Calculated properties

amorphous mixed oxide of indium, gallium and zinc in the atomic proportions 1:1:2, O atom (neighbours Ga at 1.87 Å (which has 3 O), Zn at 2.01 Å (4 O), Zn at 2.01 Å (4 O), In at 2.14 Å (6 O); 2.82 Å from the defect) at an O vacancy (charge +1; the missing O was bonded to 2 Ga and 1 Zn; nearest metals Ga at 1.5 Å, Ga at 1.8 Å, Zn at 2.0 Å, In at 3.2 Å and Zn at 3.2 Å) by LAK on r²SCAN geometries (remark: not checked against measurements; a learned potential made the glass; the structure isn't a minimum in HSE06; this form is never the stable one in HSE06) => isotropic ¹⁷O hyperfine coupling -37.5 MHz, principal ¹⁷O hyperfine value (smallest in size) -25.0 MHz, principal ¹⁷O hyperfine value (middle in size) -25.2 MHz, principal ¹⁷O hyperfine value (largest in size) -62.4 MHz